Q: What does r2SCAN give for B19 VPt (temperature: 300 K) (remark: metallic, and in good metals electrons carry most of the heat; the lattice part leaves out scattering by electrons, so may be too high)?
A: The electronic thermal conductivity by Wiedemann Franz at 300 K is 27 W/(m K), the lattice thermal conductivity (a) is 12 W/(m K), the lattice thermal conductivity (b) is 28 W/(m K) and the lattice thermal conductivity (c) is 10 W/(m K).

Task: estimate the r2SCAN result for Cu$_{2}$Al$_{3}$ (P-3m1, No. 164) (temperature: 300 K) (remark: metallic, and in good metals electrons carry most of the heat; the lattice part leaves out scattering by electrons, so may be too high).
Answer: electronic thermal conductivity by Wiedemann Franz at 300 K 110 W/(m K), lattice thermal conductivity (a) 6.9 W/(m K), lattice thermal conductivity (b) 6.9 W/(m K) and lattice thermal conductivity (c) 7.8 W/(m K)

Q: What does r2SCAN give for delta′-Ti$_{2}$N (I4$_{1}$/amd, No. 141) (temperature: 300 K) (remark: metallic, and in good metals electrons carry most of the heat; the lattice part leaves out scattering by electrons, so may be too high)?
A: The electronic thermal conductivity by Wiedemann Franz at 300 K is 19 W/(m K), the lattice thermal conductivity within one 100 nm grain (a) is 24 W/(m K), the lattice thermal conductivity within one 100 nm grain (b) is 24 W/(m K) and the lattice thermal conductivity within one 100 nm grain (c) is 17 W/(m K).

Q: What does r2SCAN give for rock-salt ZrN (Fm-3m, No. 225) (temperature: 300 K) (remark: metallic, and in good metals electrons carry most of the heat; the lattice part leaves out scattering by electrons, so may be too high)?
A: The electronic thermal conductivity by Wiedemann Franz at 300 K is 51 W/(m K), the lattice thermal conductivity is 100 W/(m K), the isotopically pure lattice thermal conductivity is 200 W/(m K), the lattice thermal conductivity in 100 nm grains is 34 W/(m K), the lattice thermal diffusivity is 37 mm²/s, the isochoric heat capacity is 2.74 MJ/(m³ K) and the heat capacity weighted anharmonic linewidth percent of frequency is 0.13.
Experimentally, it has a thermal conductivity of 13.82 W/(m K).